Q: What does r2SCAN-L give for cubic Hf₂NiIr (Fm3̄m, No. 225)?
A: The density of states within about 0.2 eV of the Fermi energy is 0.810 states/eV per atom.

Q: What does DFT-PBEsol give for triclinic CaWSeO₃ (P1, No. 1) (remark: doubtful)?
A: The reciprocal of the direction-averaged inverse hole effective mass is 0.909 m₀.